Simulation summary

clean α-Al₂O₃(0001), Cl atom (bonded to Zr, and to Al of the surface; Cl-Zr 2.62 Å, Cl-surface Al 2.27 Å; one of 2 alike) of intact adsorbed ZrCl4, surface concentration Γ = 0.73 nm⁻² | r2SCAN on r2SCAN+rVV10 geometries | net Bader charge of the chlorine atom in the ground state -0.74 e | Bader atomic charge q(Cl) in the core-hole final state, hole charge counted 0.00 e | number of electrons gained by the adsorbate on core-hole formation from Bader analysis, which overestimates the charge transfer 0.19
bare Mo(110), Cl atom (bonded to 3 Mo of the surface; one of 2 alike) of the adsorbed product of the step MoO2Cl* → MoO2* + Cl* (earlier: MoO2Cl2 dissociates at its bond to Cl), coverage 0.89 per nm² | r2SCAN on r2SCAN+rVV10 geometries (remark: the product may have lower forms) | net Bader charge of the chlorine atom in the ground state -0.65 e | Bader atomic charge q(Cl) in the core-hole final state, hole charge counted -0.12 e | number of electrons gained by the adsorbate on core-hole formation from Bader analysis, which overestimates the charge transfer 0.51
hydroxylated (0001) surface of wurtzite ZnO with 5.6 bridging OH groups per nm², Cl atom (bonded to Mo, and to Zn of the surface; Cl-Mo 2.48 Å, Cl-surface Zn 2.42 Å) of intact adsorbed MoO2Cl2, surface concentration Γ = 0.92 nm⁻² | r2SCAN on r2SCAN+rVV10 geometries (remark: the slab has an unscreened polarization field; partly dissociated, with a bond stretched by over 18%; a bond of the surface opens) | net Bader charge of the chlorine atom in the ground state -0.62 e | Bader atomic charge q(Cl) in the core-hole final state, hole charge counted 0.03 e | number of electrons gained by the adsorbate on core-hole formation from Bader analysis, which overestimates the charge transfer 0.28
bare a-InGaZnO₄, Cl atom (bonded to O and Zn of the surface) of reacted Cl2 (split into Cl (on Zn) and Cl (on O and Zn)), surface concentration Γ = 0.86 nm⁻² | r2SCAN on r2SCAN+rVV10 geometries (remark: one small patch, and a learned potential made the glass; other products may be lower; less sure, as electrons probably drifted into a level that the hole pulls down) | Bader atomic charge q(Cl) in the core-hole final state, hole charge counted 0.44 e | number of electrons gained by the adsorbate on core-hole formation from Bader analysis, which overestimates the charge transfer 0.67
H-terminated Si(100)-(2×1) (one H per dimer atom), Cl atom (bonded to Nb; Cl-Nb 2.26 Å) of intact adsorbed NbCl5, surface concentration Γ = 0.85 nm⁻² | r2SCAN on r2SCAN+rVV10 geometries | net Bader charge of the chlorine atom in the ground state -0.44 e
bare RuAl(110), Cl atom (in Cl3Hf; bonded to Hf; Cl-Hf 2.38 Å) of reacted HfCl4 (split into Cl3Hf (on Al and Ru) and Cl (on Al and Ru)), coverage 1.00 per nm² | r2SCAN on r2SCAN+rVV10 geometries (remark: other products may be lower) | net Bader charge of the chlorine atom in the ground state -0.64 e | Bader atomic charge q(Cl) in the core-hole final state, hole charge counted 0.00 e | number of electrons gained by the adsorbate on core-hole formation from Bader analysis, which overestimates the charge transfer 0.56
bare (111)-oriented copper surface, Cl atom (bonded to Mo, and to Cu of the surface; one of 2 alike) of intact adsorbed MoOCl4, surface concentration Γ = 1.14 nm⁻² | r2SCAN on r2SCAN+rVV10 geometries (remark: at best metastable, as a reacted form is lower) | net Bader charge of the chlorine atom in the ground state -0.55 e | Bader atomic charge q(Cl) in the core-hole final state, hole charge counted -0.02 e | number of electrons gained by the adsorbate on core-hole formation from Bader analysis, which overestimates the charge transfer 0.61
OH-terminated m-ZrO₂(1̄11) (4.5 bridging OH nm⁻²), Cl atom (bonded to Zr of the surface; accepting an H bond from O; one of 2 alike) of reacted SiH2Cl2 (split into SiH2 (on O) and 2 × Cl (on Zr)), surface concentration Γ = 0.75 nm⁻² | r2SCAN on r2SCAN+rVV10 geometries (remark: other products may be lower) | net Bader charge of the chlorine atom in the ground state -0.71 e | Bader atomic charge q(Cl) in the core-hole final state, hole charge counted 0.03 e | number of electrons gained by the adsorbate on core-hole formation from Bader analysis, which overestimates the charge transfer 0.23 | spread of the Cl 2p3/2 initial-state shifts across like atoms (highest minus lowest) 0.28 eV
(1̄11)-oriented monoclinic HfO₂ after surface hydroxylation (2.3 × 10¹⁴ terminal and 2.3 × 10¹⁴ bridging OH groups/cm²), Cl atom (in Cl2HHfO; bonded to Hf) of the adsorbed product of the step O-HfCl3* + H2O → O-HfCl2(OH)* + HCl (earlier: HfCl4 binds at O-H and loses Cl as HCl), surface concentration Γ = 0.76 nm⁻² | r2SCAN on r2SCAN+rVV10 geometries (remark: the product may have lower forms) | net Bader charge of the chlorine atom in the ground state -0.65 e | Bader atomic charge q(Cl) in the core-hole final state, hole charge counted 0.10 e | number of electrons gained by the adsorbate on core-hole formation from Bader analysis, which overestimates the charge transfer 0.23
bare (111)-oriented rhodium surface, Cl atom (bonded to Zr, and to Rh of the surface; one of 4 alike) of intact adsorbed ZrCl4, surface concentration Γ = 1.01 nm⁻² | r2SCAN on r2SCAN+rVV10 geometries | net Bader charge of the chlorine atom in the ground state -0.56 e | Bader atomic charge q(Cl) in the core-hole final state, hole charge counted -0.03 e | number of electrons gained by the adsorbate on core-hole formation from Bader analysis, which overestimates the charge transfer 0.63 | spread of the Cl 2p3/2 initial-state shifts across like atoms (highest minus lowest) 0.17 eV
H-terminated Ge(100)-(2×1) (one H per dimer atom), Cl atom (in ClMoO2; bonded to Mo) of the adsorbed product of the step Ge-H* + MoO2Cl2 → Ge-MoO2Cl* + HCl, surface concentration Γ = 0.78 nm⁻² | r2SCAN on r2SCAN+rVV10 geometries (remark: the product may have lower forms) | net Bader charge of the chlorine atom in the ground state -0.53 e
uncovered (111) face of CoSi₂ with a terminal silicon–cobalt–silicon trilayer, Cl atom (bonded to In, and to Si of the surface; one of 2 alike) of intact adsorbed InCl3, surface concentration Γ = 0.91 nm⁻² | r2SCAN on r2SCAN+rVV10 geometries (remark: at best metastable, as a reacted form is lower) | net Bader charge of the chlorine atom in the ground state -0.70 e | Bader atomic charge q(Cl) in the core-hole final state, hole charge counted -0.07 e | number of electrons gained by the adsorbate on core-hole formation from Bader analysis, which overestimates the charge transfer 0.48
α-cristobalite SiO2(101) with 4.9 single silanols per nm², Cl atom (bonded to Al; one of 5 alike) of intact adsorbed Al2Cl6, coverage 0.61 per nm² | r2SCAN on r2SCAN+rVV10 geometries (remark: partly dissociated, with a bond stretched by over 18%; at best metastable, as a reacted form is lower) | net Bader charge of the chlorine atom in the ground state -0.78 e | Bader atomic charge q(Cl) in the core-hole final state, hole charge counted 0.05 e | number of electrons gained by the adsorbate on core-hole formation from Bader analysis, which overestimates the charge transfer 0.06 | spread of the Cl 2p3/2 initial-state shifts across like atoms (highest minus lowest) 0.55 eV
O-precovered Ru(0001) (0.25 ML, hcp sites, 2×2), Cl atom (bonded to Si, and to Ru of the surface; Cl-Si 2.39 Å, Cl-surface Ru 2.41 Å; one of 2 alike) of intact adsorbed Si2Cl6, surface concentration Γ = 0.99 nm⁻² | r2SCAN on r2SCAN+rVV10 geometries (remark: at best metastable, as a reacted form is lower) | net Bader charge of the chlorine atom in the ground state -0.58 e | Bader atomic charge q(Cl) in the core-hole final state, hole charge counted -0.03 e | number of electrons gained by the adsorbate on core-hole formation from Bader analysis, which overestimates the charge transfer 0.60
bare GaN(101̄0) surface, Cl atom (in BCl2; bonded to B; one of 2 alike) of reacted BCl3 (split into BCl2 (on N) and Cl (on Ga)), surface concentration Γ = 1.01 nm⁻² | r2SCAN on r2SCAN+rVV10 geometries (remark: other products may be lower) | net Bader charge of the chlorine atom in the ground state -0.67 e | Bader atomic charge q(Cl) in the core-hole final state, hole charge counted 0.03 e | number of electrons gained by the adsorbate on core-hole formation from Bader analysis, which overestimates the charge transfer 0.26 | spread of the Cl 2p3/2 initial-state shifts across like atoms (highest minus lowest) 0.11 eV
bare Ir(111), Cl atom (in Cl3OW; bonded to W, and to Ir of the surface; Cl-W 2.48 Å, Cl-surface Ir 2.43 Å) of reacted WOCl4 (split into Cl3OW (on Ir) and Cl (on Ir)), coverage 0.98 per nm² | r2SCAN on r2SCAN+rVV10 geometries (remark: other products may be lower) | net Bader charge of the chlorine atom in the ground state -0.46 e | Bader atomic charge q(Cl) in the core-hole final state, hole charge counted 0.01 e | number of electrons gained by the adsorbate on core-hole formation from Bader analysis, which overestimates the charge transfer 0.69
buckled-dimer Si₀.₅Ge₀.₅(100)p(2×2) surface without adsorbates, Cl atom (in ClMoO2; bonded to Mo) of reacted MoO2Cl2 (split into ClMoO2 (on Ge and Si) and Cl (on Si)), surface concentration Γ = 0.82 nm⁻² | r2SCAN on r2SCAN+rVV10 geometries (remark: one random arrangement of the alloy; other products may be lower) | net Bader charge of the chlorine atom in the ground state -0.47 e
NiSi(010) (clean surface, Pnma indexing, b = shortest axis), Cl atom (in Cl2Ge; bonded to Ge, and to Si of the surface) of reacted GeCl4 (split into Cl3Ge (on Ni and Si) and Cl (on Si)), surface concentration Γ = 0.89 nm⁻² | r2SCAN on r2SCAN+rVV10 geometries (remark: the thin slab distorts; the surface is metastable, as it has a lower form; other products may be lower) | net Bader charge of the chlorine atom in the ground state -0.68 e | Bader atomic charge q(Cl) in the core-hole final state, hole charge counted -0.08 e | number of electrons gained by the adsorbate on core-hole formation from Bader analysis, which overestimates the charge transfer 0.56
Pt (Fm3̄m), Cl bound to a monovacancy, Cl at a site neighboring 9 Pt | DFT-r2SCAN (remark: run without spin, though r2SCAN would give the crystal moments) | Bader charge on Cl -0.24 e | Bader atomic volume of chlorine 13.8 Å³
bare anatase TiO2(101), Cl atom (bonded to Ti of the surface) of reacted SiMe3Cl (split into C3H9Si (on O) and Cl (on Ti)), coverage 0.86 per nm² | r2SCAN on r2SCAN+rVV10 geometries (remark: other products may be lower) | net Bader charge of the chlorine atom in the ground state -0.56 e | Bader atomic charge q(Cl) in the core-hole final state, hole charge counted 0.09 e | number of electrons gained by the adsorbate on core-hole formation from Bader analysis, which overestimates the charge transfer 0.33
TaN (P6̄2m), one Cl atom captured by the Ta monovacancy, most stable of the nonequivalent Ta vacancy sites, Cl with 1 Ta and 6 N neighbors | DFT-r2SCAN | Bader charge on Cl -0.57 e | Bader atomic volume of chlorine 17.0 Å³